Calculated properties

Formula; System; Method; Remark; Final-state component of the N 1s CLS (referenced to the substrate line) [eV]
AlN(0001) with three NH2 and one NH3 per four outermost Al atoms, one on each; "surface N atom (bonded to 2 H and Al, and to Al of the adsorbate; donating an H bond to N; level with the adsorbate-free surface's top heavy atom; one of 3 alike) beside intact adsorbed AlCl3, coverage 1.00 per nm²"; r2SCAN ΔSCF on r2SCAN+rVV10 geometries; "its lab check passed, but had no case like this; the slab has an unscreened polarization field"; 0.97